Simulation summary

transition-state theory on HSE06-D3(BJ)//r2SCAN+rVV10 gives the reaction O-H* + HfCl4 → O-HfCl3* + HCl at a full inhibitor layer of bis(dimethylamino)dimethylsilane (bound by SiMe2(NMe2)2 + H* → SiC4H12N* + C2H7N; 2.1 per nm²) on amorphous SiO2 with 4.1 OH per nm² (1.45 nm² cell, gas at 10 Pa) (remark: not checked against measurements; from a constrained structure, not a true saddle; one patch of a glass that a learned potential made; the slab has a lower form; the top may be a constrained point on the way into the layer; with estimated vibrations) an Arrhenius Ea of the reaction from the adsorbed state at 250 °C of 0.54 eV, a log10 of the surface reaction rate constant relative to the adsorbed state, k in s⁻¹, T = 250 °C of 7.9, a common logarithm of the rate coefficient for the reverse process (per second) at 250 °C of 10.6 and a log10 of the reaction probability per impingement at T = 250 °C of -0.2. transition-state theory on r2SCAN+rVV10 gives the reaction HfCl4 → HfCl3* + Cl* on disordered RuO2 on Ru(0001) with an OH density of 3.8 nm⁻² (ruthenium native-oxide model) (1.57 nm² slab cell, gas phase at 10 Pa) (remark: this method missed its lab check on sticking probabilities; from a constrained structure, not a true saddle; includes a change of the surface's moments; one patch of a glass that a learned potential made; with estimated vibrations) an Arrhenius Ea of the reaction from the adsorbed state at 250 °C of 0.30 eV, a log10 of the forward prefactor in s⁻¹ at 250 °C, with the adsorbed state as the initial state of 11.8, a log10 of the surface reaction rate constant relative to the adsorbed state, k in s⁻¹, T = 250 °C of 9.0 and a log10(forward TOF / s⁻¹) at 250 °C, without the back reaction of 4.1. transition-state theory on rev-vdW-DF2//r2SCAN+rVV10 gives the reaction O-H* + WF6 → O-WF5* + HF on a-HfO2 slab with 6.7 surface OH per nm² (1.19 nm² slab cell, gas phase at 10 Pa) (remark: this method missed its lab check on sticking probabilities; a higher saddle may lie on the way; a lower path may exist; includes a rearrangement of the surface; one patch of a glass that a learned potential made) an Arrhenius Ea of the reaction from the adsorbed state at 250 °C of 0.92 eV and a log10 of the surface reaction rate constant relative to the adsorbed state, k in s⁻¹, T = 250 °C of 3.9. transition-state theory on rev-vdW-DF2//r2SCAN+rVV10 predicts that the reaction pyridine → C5H5N* (in which the surface's Si-Si bond parts) on Si(100)-(2×1), with one H on each dimer atom (1.18 nm² cell, gas at 10 Pa) (remark: this method missed its lab check on sticking probabilities) has an Arrhenius Ea of the reaction from the adsorbed state at 250 °C of 0.81 eV, a log10 of the surface reaction rate constant relative to the adsorbed state, k in s⁻¹, T = 250 °C of 3.7, a common logarithm of the rate coefficient for the reverse process (per second) at 250 °C of 7.1 and a log10(forward TOF / s⁻¹) at 250 °C, without the back reaction of -6.0. transition-state theory on rev-vdW-DF2//r2SCAN+rVV10 gives the reaction CH3O3S* + H2 → MeSO3H + H* at a full inhibitor layer of methanesulfonic acid (bound by MeSO3H → CH3SO3* + ½ H2; 5.7 per nm²) on clean Ru(0001) (1.57 nm² slab cell, gas phase at 10 Pa) (remark: r2SCAN+rVV10 missed its lab check on layers' densities and losses; a higher saddle may lie on the way; the reference surface relaxed to a lower form) an Arrhenius Ea of the reaction from the adsorbed state at 250 °C of 1.35 eV, a log10 of the surface reaction rate constant relative to the adsorbed state, k in s⁻¹, T = 250 °C of -0.1, a common logarithm of the rate coefficient for the reverse process (per second) at 250 °C of 12.7 and a log10 of the reaction probability per impingement at T = 250 °C of -12.7. transition-state theory on rev-vdW-DF2//r2SCAN+rVV10 predicts that the reaction Mo(cht)(CO)3 → Mo(cht)(CO)2* + CO* (Mo(cht)(CO)3 = tricarbonyl(cycloheptatriene)molybdenum) on clean TiSi2(001) with the C54 structure (1.57 nm² slab cell, gas phase at 10 Pa) (remark: this method missed its lab check on sticking probabilities; a lower, reacted state exists; a structure isn't fully relaxed; includes a rearrangement of the surface; its electronic state is in doubt; other bonds change too; the adsorbed molecule has a nearly broken bond; the slab has a lower form) has an Arrhenius Ea of the reaction from the adsorbed state at 250 °C of 0.27 eV, a log10 of the surface reaction rate constant relative to the adsorbed state, k in s⁻¹, T = 250 °C of 10.8 and a log10(forward TOF / s⁻¹) at 250 °C, without the back reaction of 4.1. transition-state theory on optB88-vdW//r2SCAN+rVV10 predicts that the reaction AlMe3 → AlMe2* + Me* (AlMe3 = trimethylaluminium) at a full inhibitor layer of aniline (bound by aniline → C6H6N* + ½ H2; 2.0 per nm²), less one molecule per cell, on clean W(110) (1.48 nm² slab cell, gas phase at 10 Pa) (remark: not checked against measurements; with estimated vibrations) has an Arrhenius Ea of the reaction from the adsorbed state at 250 °C of 0.21 eV, a log10 of the surface reaction rate constant relative to the adsorbed state, k in s⁻¹, T = 250 °C of 11.1, a common logarithm of the rate coefficient for the reverse process (per second) at 250 °C of 7.3 and a log10 of the reaction probability per impingement at T = 250 °C of 0.0. transition-state theory on optB88-vdW//r2SCAN+rVV10 gives the reaction O-H* + Mo(NtBu)2(NMe2)2 → O-Mo(NtBu)2(NMe2)* + HNMe2 (Mo(NtBu)2(NMe2)2 = bis(tert-butylimido)bis(dimethylamido)molybdenum) on a-TiO2 slab with 4.1 surface OH per nm² (1.46 nm² slab cell, gas phase at 10 Pa) (remark: r2SCAN+rVV10 missed its lab check on sticking probabilities; a lower path may exist; one patch of a glass that a learned potential made; with estimated vibrations) an Arrhenius Ea of the reaction from the adsorbed state at 250 °C of 0.13 eV, a log10 of the surface reaction rate constant relative to the adsorbed state, k in s⁻¹, T = 250 °C of 12.6, a common logarithm of the rate coefficient for the reverse process (per second) at 250 °C of 3.2 and a log10 of the reaction probability per impingement at T = 250 °C of 0.0. transition-state theory on HSE06-D3(BJ)//r2SCAN+rVV10 predicts that the reaction O-H* + MoO2Cl2 → O-MoO2Cl* + HCl at a full inhibitor layer of benzotriazole (bound by benzotriazole + OH* → C6H4N3* + H2O; 3.6 per nm²), less one molecule per cell, on a-Al2O3 slab with 7.2 surface OH per nm² (1.11 nm² slab cell, gas phase at 10 Pa) (remark: not checked against measurements; one patch of a glass that a learned potential made; the slab has a lower form; with estimated vibrations) has an Arrhenius Ea of the reaction from the adsorbed state at 400 °C of 0.99 eV, a log10 of the surface reaction rate constant relative to the adsorbed state, k in s⁻¹, T = 400 °C of 5.8, a common logarithm of the rate coefficient for the reverse process (per second) at 400 °C of 11.2 and a log10 of the reaction probability per impingement at T = 400 °C of -2.5. transition-state theory on rev-vdW-DF2//r2SCAN+rVV10 predicts that the reaction N-H* + Ru(EtCp)2 → N-Ru(EtCp)* + EtCpH (Ru(EtCp)2 = bis(ethylcyclopentadienyl)ruthenium) at a full inhibitor layer of butylamine (bound by BuNH2 → C4H11N*; 1.7 per nm²) on amorphous Si3N4 with 4.3 NH2 and 4.3 NH per nm² (1.16 nm² cell, gas at 10 Pa) (remark: not checked against measurements; an unconfirmed saddle; its edge-sharing tetrahedra may be unusually reactive; one patch of a glass that a learned potential made; the slab has a lower form; with estimated vibrations) has an Arrhenius Ea of the reaction from the adsorbed state at 250 °C of 2.31 eV, a log10 of the surface reaction rate constant relative to the adsorbed state, k in s⁻¹, T = 250 °C of -9.3, a common logarithm of the rate coefficient for the reverse process (per second) at 250 °C of 9.2 and a log10 of the reaction probability per impingement at T = 250 °C of -19.4. transition-state theory on r2SCAN+rVV10 gives the reaction Hf(NEtMe)4 → C12H31HfN4* + H* (by C-H scission; Hf(NEtMe)4 = tetrakis(ethylmethylamido)hafnium) at a full inhibitor layer of acetic acid (bound by AcOH → C2H3O2* + ½ H2; 6.7 per nm²), less one molecule per cell, on clean Cu(111) (1.48 nm² slab cell, gas phase at 10 Pa) (remark: not checked against measurements; an unconfirmed saddle; the inhibitors move aside, over an unknown barrier; with estimated vibrations) an Arrhenius Ea of the reaction from the adsorbed state at 250 °C of 1.22 eV, a log10 of the forward prefactor in s⁻¹ at 250 °C, with the adsorbed state as the initial state of 12.4, a log10 of the surface reaction rate constant relative to the adsorbed state, k in s⁻¹, T = 250 °C of 0.7 and a log10 of the reaction probability per impingement at T = 250 °C of -13.3. transition-state theory on rev-vdW-DF2//r2SCAN+rVV10 predicts that the reaction [C6H13S]* + Ru(tmm)(CO)3 → [C6H13S]Ru(tmm)(CO)2* + CO (Ru(tmm)(CO)3 = tricarbonyl(trimethylenemethane)ruthenium) at a full inhibitor layer of hexanethiol (bound by HexSH → C6H13S* + ½ H2; 5.6 per nm²) on TiN (100), bare (1.78 nm² slab cell, gas phase at 10 Pa) (remark: not checked against measurements; from a constrained structure, not a true saddle; its electronic state is in doubt; with estimated vibrations) has an Arrhenius Ea of the reaction from the adsorbed state at 250 °C of 6.87 eV and a log10 of the surface reaction rate constant relative to the adsorbed state, k in s⁻¹, T = 250 °C of -54.9. transition-state theory on rev-vdW-DF2//r2SCAN+rVV10 predicts that the reaction Hf(NMe2)4 → Hf(NMe2)3* + NMe2* (Hf(NMe2)4 = tetrakis(dimethylamido)hafnium) at a full inhibitor layer of acetic acid (bound by AcOH → C2H3O* + O* + ½ H2; 3.9 per nm²) on clean Mo(110) (1.54 nm² slab cell, gas phase at 10 Pa) (remark: not checked against measurements; an unconfirmed saddle; with estimated vibrations) has an Arrhenius Ea of the reaction from the adsorbed state at 250 °C of 0.77 eV, a log10 of the surface reaction rate constant relative to the adsorbed state, k in s⁻¹, T = 250 °C of 1.6, a common logarithm of the rate coefficient for the reverse process (per second) at 250 °C of -0.2 and a log10(forward TOF / s⁻¹) at 250 °C, without the back reaction of -7.2. transition-state theory on optB88-vdW//r2SCAN+rVV10 predicts that the reaction aniline → NHPh* + H* (by N-H scission) on clean Co(0001) (0.84 nm² slab cell, gas phase at 10 Pa) (remark: r2SCAN+rVV10 missed its lab check on sticking probabilities) has an Arrhenius Ea of the reaction from the adsorbed state at 250 °C of 0.67 eV, a log10 of the surface reaction rate constant relative to the adsorbed state, k in s⁻¹, T = 250 °C of 6.7, a common logarithm of the rate coefficient for the reverse process (per second) at 250 °C of 5.1 and a log10 of the reaction probability per impingement at T = 250 °C of 0.0. transition-state theory on r2SCAN+rVV10 gives the reaction O-H* + Ru(tmm)(CO)3 → O-Ru(CO)3(tmm·H)* (Ru(tmm)(CO)3 = tricarbonyl(trimethylenemethane)ruthenium) on amorphous Si2N2O with 1.7 NH2, 3.4 OH and 3.4 NH per nm² (1.18 nm² cell, gas at 10 Pa) (remark: this method missed its lab check on sticking probabilities; its edge-sharing tetrahedra may be unusually reactive; one patch of a glass that a learned potential made; the slab has a lower form) an Arrhenius Ea of the reaction from the adsorbed state at 250 °C of 0.99 eV, a log10 of the forward prefactor in s⁻¹ at 250 °C, with the adsorbed state as the initial state of 12.5, a log10 of the surface reaction rate constant relative to the adsorbed state, k in s⁻¹, T = 250 °C of 3.0, a common logarithm of the rate coefficient for the reverse process (per second) at 250 °C of 5.3 and a log10(forward TOF / s⁻¹) at 250 °C, without the back reaction of -4.1. transition-state theory on optB88-vdW//r2SCAN+rVV10 predicts that the reaction [C4H9S]* + MoO2Cl2 → Cl* + [C4H9S]MoO2Cl at a full inhibitor layer of butanethiol (bound by BuSH + OH* → C4H9S* + H2O; 5.2 per nm²) on a-InGaZnO4 slab with 6.9 surface OH per nm² (1.16 nm² slab cell, gas phase at 10 Pa) (remark: not checked against measurements; from a constrained structure, not a true saddle; one patch of a glass that a learned potential made; the slab has a lower form; the top may be a constrained point on the way into the layer; with estimated vibrations) has an Arrhenius Ea of the reaction from the adsorbed state at 400 °C of 0.47 eV, a log10 of the surface reaction rate constant relative to the adsorbed state, k in s⁻¹, T = 400 °C of 8.7, a common logarithm of the rate coefficient for the reverse process (per second) at 400 °C of 8.2 and a log10 of the reaction probability per impingement at T = 400 °C of -4.8. transition-state theory on r2SCAN+rVV10 predicts that the reaction O-H* + Hf(NO3)4 → O-Hf(NO3)3* + HNO3 on Cu2O(100) with 5.6 bridging OH per 100 Å² (model for the native oxide on copper) (1.43 nm² slab cell, gas phase at 10 Pa) (remark: this method missed its lab check on sticking probabilities) has an Arrhenius Ea of the reaction from the adsorbed state at 250 °C of 0.46 eV, a log10 of the forward prefactor in s⁻¹ at 250 °C, with the adsorbed state as the initial state of 13.2, a log10 of the surface reaction rate constant relative to the adsorbed state, k in s⁻¹, T = 250 °C of 8.7, a common logarithm of the rate coefficient for the reverse process (per second) at 250 °C of 12.5 and a log10 of the reaction probability per impingement at T = 250 °C of 0.0.